Computed values

* hydroxylated monoclinic HfO$_{2}$(-111) slab carrying 2.3 bridging and 2.3 terminal OH groups per square nanometer, band of the twist of CH2 bonded to C and Ga (mixed with the rock of CH3 bonded to C; the higher in wavenumber of 2 such; one mode per cell) at the reacting site after the step O-H* + GaEt3 → O-GaEt2* + C2H6, lateral cell size 1.3 nm²: rev-vdW-DF2 (remark: not checked against measurements; the product may have lower forms) infrared intensity (per cell, field normal to the surface) 0.3 km/mol